Compound & Symmetry & Method & Formation enthalpy [eV per atom] & experiment \\
\hline
LiMo$_2$F$_7$ & C2/m & r²SCAN+U & -2.81 & - \\
La$_2$NiPdO$_6$ & P2$_1$/c & r2SCAN & -2.35 & - \\
Be$_3$(SO$_4$)$_2$Cl$_2$ & I$\bar{4}$2d & HSE06 & -1.83 & - \\
tetragonal BiOCl & - & r²SCAN+rVV10 & -1.50 & formation enthalpy -1.27 eV/atom (298 K) \\
ZrFeRu$_4$Ge$_2$ & I4$_1$/amd & r²SCAN+rVV10 & -0.46 & - \\
Rb3AuTe2 & R-3c & PBE & -0.89 & - \\
As & Cmmm & PBE & 0.11 & As (yellow): formation enthalpy 14.6 kJ/mol (relative to gray arsenic) \\
CaZn & Pnma & r²SCAN+rVV10 & -0.24 & - \\
Co$_3$Mn$_7$O$_{16}$ & Pm & r²SCAN+U & -1.77 & - \\
PaOF$_3$ & R$\bar{3}$c & r2SCAN & -3.98 & - \\
Ta$_2$Co$_2$NiSi & C2/m & r2SCAN & -0.43 & - \\
Cu$_3$Ge$_3$Si$_5$As$_9$ & P2 & r2SCAN & -0.05 & - \\